Calculated properties

According to transition-state theory on RPBE with r²SCAN+rVV10's prefactor, one Mg adatom at the A step of Al(111), the step with a square microfacet (remark: the same calculation in r2SCAN+rVV10 missed its lab check on barriers; only a scale, as the barrier is under 3 kT) has an on-terrace surface-diffusion hopping rate per path at 25 °C of 8e+11 s⁻¹, an on-terrace surface-diffusion hopping rate per path at 100 °C of 9.1e+11 s⁻¹, an on-terrace surface-diffusion hopping rate per path at 250 °C of 1e+12 s⁻¹ and an on-terrace surface-diffusion hopping rate per path at 400 °C of 1.1e+12 s⁻¹.
According to transition-state theory on PBEsol with r²SCAN+rVV10's prefactor, isolated Ni(ads) at step B (triangular microfacet) of Mg(0001) (remark: the same calculation in r2SCAN+rVV10 missed its lab check on barriers; the adatom is metastable, as it's lower once it enters or rearranges the surface) has an on-terrace surface-diffusion hopping rate per path at 25 °C of 2e+10 s⁻¹ and an on-terrace surface-diffusion hopping rate per path at 100 °C of 5.4e+10 s⁻¹.